Computed values

- As dangling bond backed by one each of As, Ga and In, with a NH2 group added, near the interface of Al2O3 on As-terminated In0.5Ga0.5As(001), bottom As-terminated (001) In0.5Ga0.5As/Al2O3 interface #2, site 1.3 Å into In0.5Ga0.5As: HISS (remark: one site in one model; one charge is only metastable; a lower structure may be missing; the passivant also bonds to other atoms; the defect moves or rebonds away from this site; its depth differs with its charge; the same calculation in HSE06 missed its lab check) ε(0/-1) − E_VBM, In0.5Ga0.5As 0.87 eV